| Compound | Space group | Functional | Remark | Mixing enthalpy with respect to P-4m2 Na2MgSe2 and P-4m2 Na2MgS2 [meV atom⁻¹] |
|---|---|---|---|---|
| Na4Mg2SeS3 | Fmm2, No. 42 | PBEsol+D3(BJ) | - | 0.565 |
| Na2MgSeS | I2_12_12_1, No. 24 | DFT-LDA | doubtful: it includes the strain energy of another functional's geometry | 0.109 |